| Formula | Symmetry | Theory | Electronic permittivity by r2SCAN |
|---|---|---|---|
| Cu2ZnGeSe2S2 | Pmn21 | r²SCAN | 8.73 |
| trigonal LiZr₂N₃ | P3₁12 | r²SCAN | 9.19 |